First-principles data

compound  method  remark  result
bilayer CdInGaS4  r2SCAN+rVV10  -  kn 45.2 GPa/nm; ks 8.8 GPa/nm; spacing between the closest atomic planes of the two layers 3.050 angstrom
LuCl(OH)2 bilayer (space group No. 62)  r2SCAN+rVV10  this method failed a lab check: normal stiffness  kn 164.9 GPa/nm
Ta2Pd3Te5 homobilayer  r2SCAN+rVV10  -  kn 55.1 GPa/nm; ks 18.3 GPa/nm; spacing between the closest atomic planes of the two layers 2.918 angstrom
Mg3Si4O10(OH)2 homobilayer  r2SCAN+rVV10  this method failed a lab check: normal stiffness  kn 76.6 GPa/nm